Compound & System & Functional & Remark & Result \\
\hline
β-Si3N4(0001) with 6.0 NH2 and 6.0 NH per nm² & etch step (*N)Si(OH)3 + H2O(g) → *NH + Si(OH)4(g) (H2O breaking the last Si-N back bond; once the site has reacted with 2 H2O), 1.50 nm² cell & rev-vdW-DF2//r2SCAN+rVV10 & r2SCAN+rVV10 missed its lab check on barriers & activation barrier (from the adsorbed state) 1.67 eV; transition-state energy (relative to the separated reactants) 1.16 eV; reverse barrier (from the adsorbed products) 2.36 eV \\
clean In$_{0.5}$Ga$_{0.5}$P(110) surface & reaction PH3(g) → PH2* + H* (dissociative adsorption; PH2 goes to the Ga atom and H to the P atom) at two bonded surface atoms (bare Ga and bare P), 1.36 nm² simulation cell & HSE06-D3(BJ)//r2SCAN+rVV10 & r2SCAN+rVV10 missed its lab check on barriers; one random arrangement of the alloy & activation barrier (from the adsorbed state) 1.25 eV; transition-state energy (relative to the separated reactants) 0.31 eV; reverse barrier 1.26 eV \\
(100)-oriented Si$_{0.5}$Ge$_{0.5}$ with a 2×1 surface whose dimer atoms each carry one H & etch step (*GeH)(*Si)2SiF + HF(g) + H2O(g) → (*Si)2SiF2 + *GeH2 + H2O(g) (HF breaking the Si-Ge dimer bond, with H2O as the proton's relay), reacting Si initially bonded to F (1.62 Å), Si (2.35 Å), Si (2.36 Å) and Ge (2.46 Å), breaking the 2.46 Å bond, cell area 1.22 nm² & HSE06-D3(BJ)//r2SCAN+rVV10 & r2SCAN+rVV10 missed its lab check on barriers; one random arrangement of the alloy & activation barrier (from the adsorbed state) 0.91 eV; transition-state energy (relative to the separated reactants) 0.14 eV; reverse barrier (from the adsorbed products) 1.66 eV; overall barrier (largest rise from any state to a later one, desorption included) 0.91 eV \\
(101) surface of α-cristobalite SiO$_2$ with a single-silanol density of 4.9 nm⁻² & etch step (*O)3Si(OCH3) + H2O(g) → (*O)2Si(OCH3)(OH) + *OH (H2O breaking the Si-O back bond), lateral cell size: 1.63 nm² & RPBE//r2SCAN+rVV10 & r2SCAN+rVV10 missed its lab check on barriers & activation barrier (from the adsorbed state) 1.93 eV; transition-state energy (relative to the separated reactants) 1.57 eV; reverse barrier 0.31 eV \\